thermal ALD of Ni on Ni(111) from Ni(EtCp)2, then CH3OH, doses: 10 Pa for 2 s then 100 Pa for 10 s, with 5 s purges by a mean-field microkinetic model on rev-vdW-DF2 (worse than guessing on published processes) (remark: this model missed its lab check; may miss an oxide, with no Hubbard U; the model has no sink for the precursor's carbon, so any that stays limits growth; no growth of Ni, with solid C favoured; that may be false, as this functional puts deposition too far uphill) -> net Ni gain per ALD cycle at a substrate temperature of 100 °C 0.00 atoms/nm², net Ni gain per ALD cycle at a substrate temperature of 200 °C 0.00 atoms/nm², net Ni gain per ALD cycle at a substrate temperature of 300 °C 0.00 atoms/nm², net Ni gain per ALD cycle at a substrate temperature of 400 °C 0.00 atoms/nm²
bare (10-10) face of AlN, surface Al atom (bonded to H and 3 N; 0.1 Å above the adsorbate-free surface's top heavy atom) beside reacted SiH3(NMe2) (split into C2H8NSi (on Al and N) and H (on Al)), coverage 1.08 per nm² by PBEsol ΔSCF on r2SCAN+rVV10 geometries (remark: its lab check passed, but had no case like this; its calibration, in a metal, may not carry over; other products may be lower) -> Al 2p3/2 core ionization energy (relative to the vacuum level of the surface with no adsorbate, calibrated using one experimental peak) 77.96 eV
zinc-blende Si0.5Ge0.5 (F-43m, #216), Sn_Ge-Vac_Si pair, an ordered alloy, charge -1, spin 1/2, about Cs symmetry, nucleus: Si with 3 Ge at 2.39 to 2.45 Å and 1 Sn at 2.73 Å, 4.29 Å from the atom with the most spin, mean of 2 alike by DFT-HSE06 (remark: sensitive to the k-mesh) -> Voronoi atomic spin population ρ 0.086 electrons, s-orbital spin population in the atom's PAW sphere 0.009 electrons, integrated p spin density inside the atomic PAW sphere 0.033 electrons
Mg3CdTe4 (P-43m), As on Mg's site, an ordered alloy by DD-RSH-CAM (remark: spin-orbit coupling matters here, and is left out) -> (+1/0) CTL above the VBM 1.92 eV, (+1/0) CTL below the CBM 1.43 eV, (0/-1) CTL above the VBM 2.38 eV, (0/-1) CTL below the CBM 0.98 eV, (-1/-2) CTL above the VBM 3.05 eV, (-1/-2) CTL below the CBM 0.30 eV
bare (111)-oriented Ir, band of the skeletal bend at C bonded to three C and Ru (the higher in wavenumber of 2 such; 2 modes per cell) at the reacting site after the step Ru(EtCp)2 → C14H17Ru* + H* (Ru(EtCp)2 dissociates at a C-H bond of an ethyl's CH3), 1.0 nm² cell by rev-vdW-DF2 (remark: not checked against measurements; the product may have lower forms) -> IR intensity per cell with the field normal to the surface 0.3 km/mol
amorphous-phase ZrSiO4, one triplet O2 molecule, at one cell's bottleneck, in a ring of 1 Zr, 5 Si and 6 O atoms, centred 1.55 Å from the nearest atom of the undisturbed glass, closest contact O to Zr 2.33 Å by PBE0-D3(BJ) on r2SCAN+rVV10 geometries (remark: not checked against measurements; a learned potential made the glass; the search can miss sites where the gas takes an electron or reacts; a lower path may be missing) -> bottleneck energy of the easiest permeation path through the glass, relative to the permeant in vacuum 2.41 eV, Ea for diffusion (highest transition state on the easiest route through the glass vs. the most stable site) 2.35 eV
oxygen interstitial near the interface between orthorhombic Hf0.5Zr0.5O2(100) and amorphous Al2O3, 4.4 Å into the amorphous Al2O3 from interface 1, bonded to 3 Al at charge 0, bonded to 3 Al at charge -2, Fermi level at the VBM of orthorhombic Hf0.5Zr0.5O2, against O2 molecules by DFT-r2SCAN (remark: one site in one model; not converged with the cell's size; its depth differs with its charge; not checked against measurements) -> E_f (q = -2) 4.12 eV
polar orthorhombic (Pca21) Hf0.5Zr0.5O2 with Ba on 3.12% of the cation sites and compensating vacancies on 1.56% of the O sites, (001) film at +1% biaxial strain, one quasi-random Zr16Hf15BaO63 cell, uniform polarization reversal with oxygen crossing the cation planes, through Pbcm by DFT-PBEsol (remark: the same calculation in r2SCAN+rVV10 missed its lab check; real films switch at far lower fields) -> intrinsic coercive field from the maximum slope of the switching path, forward 16.5 MV/cm, intrinsic coercive field from max. dE/dP along the path, backward switching 16.4 MV/cm